Simulation summary

crystal; system; method; remark; interfacial Zr–V contact density (Zr in the film, V in the electrode) [per nm²]; smallest interatomic separation between film-side Zr and electrode-side V [Å]; average Zr(film)–V(electrode) contact distance [Å]
short-circuited V(001)/PbZr₀.₅Ti₀.₅O₃(001)/V(001) capacitor with a tetragonal P4mm film; 17 cation planes thick, ending in (Zr,Ti)O2, ordered alloy, bcc V strained to fit the film, abrupt single-domain model, at the interface that the polarization points toward; r2SCAN+rVV10; "not checked against measurements; the electrode is strained by up to 5.3%"; 15.7; 2.79; 2.89